BEEF-vdW on rescaled rev-vdW-DF2 geometries gives substitutional N at the Ni site 1.7 Å below the Ni/Si-terminated NiSi(111) surface (indexed with b < a < c, N off-site after relaxation) (remark: the same calculation in rev-vdW-DF2 missed its lab check on pure metals) a substitution energy (N taken from gaseous NH3 minus 3/2 H2, Ni returned to ferromagnetic solid Ni) of 1.40 eV and a segregation energy (from the like site 4.0 Å deep, negative if this site is favored) of -1.21 eV.
BEEF-vdW on rescaled rev-vdW-DF2 geometries predicts that a single Ta dopant replacing a host atom 3.0 Å under the Ru(10$\bar{1}$0) surface (remark: the same calculation in rev-vdW-DF2 missed its lab check on pure metals) has a substitution energy (Ta taken from solid Ta, Ru returned to solid Ru) of -1.01 eV and a segregation energy (from the like site 4.6 Å deep, negative if this site is favored) of -0.23 eV.
BEEF-vdW on rescaled rev-vdW-DF2 geometries gives the Ti_Pt defect 4.0 Å beneath the Si-terminated (011) surface of PtSi (b < a < c setting) (remark: the same calculation in rev-vdW-DF2 missed its lab check on pure metals) a substitution energy (Ti taken from solid Ti, Pt returned to solid Pt) of 0.26 eV.
r²SCAN+rVV10 on rescaled rev-vdW-DF2 geometries predicts that Ir(211) (stepped surface) with B on one top-plane Ir site (relaxed B position: off-site) (remark: the same calculation in rev-vdW-DF2 missed its lab check on pure metals) has a substitution energy (B taken from gaseous BH3 minus 3/2 H2, Ir returned to solid Ir) of -1.53 eV and a segregation energy (from the like site 4.6 Å deep, negative if this site is favored) of -2.16 eV.
r²SCAN+rVV10 on rescaled rev-vdW-DF2 geometries predicts that magnesium incorporated at one Al lattice site 4.0 Å beneath the Al$_3$Ta(110) surface (Al-terminated) (remark: the same calculation in rev-vdW-DF2 missed its lab check on pure metals) has a substitution energy (Mg taken from solid Mg, Al returned to solid Al) of 1.03 eV.
rev-vdW-DF2 gives gallium incorporated at one Si lattice site 0.4 Å beneath the TaSi$_2$(10$\bar{1}$2) surface (Si-terminated) (remark: this method missed its lab check on pure metals) a substitution energy (Ga taken from gaseous GaH3 minus 3/2 H2, Si returned to solid Si) of -1.40 eV and a segregation energy (from the like site 4.2 Å deep, negative if this site is favored) of -0.43 eV.
BEEF-vdW on rescaled rev-vdW-DF2 geometries predicts that Co/Si-terminated CoSi$_2$(110) with one Si atom 3.8 Å below the surface replaced by O (relaxed O position: off-site) (remark: the same calculation in rev-vdW-DF2 missed its lab check on pure metals) has a substitution energy (O taken from gaseous H2O minus H2, Si returned to solid Si) of 2.82 eV.
RPBE on rescaled rev-vdW-DF2 geometries predicts that Al/Ir-terminated IrAl(110) with one Ir atom 4.4 Å below the surface replaced by Mo (remark: the same calculation in rev-vdW-DF2 missed its lab check on pure metals) has a substitution energy (Mo taken from solid Mo, Ir returned to solid Ir) of 2.13 eV.
r²SCAN+rVV10 on rescaled rev-vdW-DF2 geometries gives Cl-doped W(110) (one substitutional Cl in the topmost layer) (relaxed Cl position: off-site) (remark: the same calculation in rev-vdW-DF2 missed its lab check on pure metals) a substitution energy (Cl taken from gaseous HCl minus ½ H2, W returned to solid W) of -0.58 eV and a segregation energy (from the like site 4.4 Å deep, negative if this site is favored) of -5.96 eV.
RPBE on rescaled rev-vdW-DF2 geometries gives Pt-doped Mo(111) (one substitutional Pt in the topmost layer) (remark: the same calculation in rev-vdW-DF2 missed its lab check on pure metals) a substitution energy (Pt taken from solid Pt, Mo returned to solid Mo) of -1.02 eV and a segregation energy (from the like site 5.2 Å deep, negative if this site is favored) of -1.54 eV.
BEEF-vdW on rescaled rev-vdW-DF2 geometries predicts that a tetragonal MoSi$_2$(112) slab with one atom of its terminating Si plane replaced by Zn (remark: the same calculation in rev-vdW-DF2 missed its lab check on pure metals) has a substitution energy (Zn taken from solid Zn, Si returned to solid Si) of 0.02 eV and a segregation energy (from the like site 4.4 Å deep, negative if this site is favored) of -1.26 eV.
r²SCAN+rVV10 on rescaled rev-vdW-DF2 geometries predicts that substitutional F at a top-layer Si site of the Si-terminated C54-TiSi$_2$(111) surface (fluorine atom shifts off its nominal site on relaxing, crystal axes a < b < c) (remark: the same calculation in rev-vdW-DF2 missed its lab check on pure metals; the clean surface is partly reconstructed) has a substitution energy (F taken from gaseous HF minus ½ H2, Si returned to solid Si) of -1.06 eV and a segregation energy (from the like site 4.4 Å deep, negative if this site is favored) of -2.90 eV.
RPBE on rescaled rev-vdW-DF2 geometries gives a single Pt dopant replacing a host atom 4.5 Å under the Ti(0001) surface (remark: the same calculation in rev-vdW-DF2 missed its lab check on pure metals; magnetic, but relaxed without spin) a substitution energy (Pt taken from solid Pt, Ti returned to solid Ti) of -1.74 eV.
BEEF-vdW on rescaled rev-vdW-DF2 geometries gives substitutional Ti at the Al site 2.1 Å below the Al/Ru-terminated RuAl(110) surface (remark: the same calculation in rev-vdW-DF2 missed its lab check on pure metals) a substitution energy (Ti taken from solid Ti, Al returned to solid Al) of -0.58 eV and a segregation energy (from the like site 4.2 Å deep, negative if this site is favored) of -0.04 eV.
r²SCAN+rVV10 on rescaled rev-vdW-DF2 geometries gives As_Ru in RuSi(110) (CsCl type, Ru/Si termination, depth 4.2 Å) (remark: the same calculation in rev-vdW-DF2 missed its lab check on pure metals) a substitution energy (As taken from gaseous AsH3 minus 3/2 H2, Ru returned to solid Ru) of 4.43 eV.
RPBE on rescaled rev-vdW-DF2 geometries predicts that C in place of one N atom 4.8 Å below the N-terminated ε-TaN(10-11) surface (remark: the same calculation in rev-vdW-DF2 missed its lab check on pure metals; run without spin, though it may be magnetic) has a substitution energy (C taken from gaseous CH4 minus 2 H2, N returned to gaseous NH3 minus 3/2 H2) of 1.66 eV.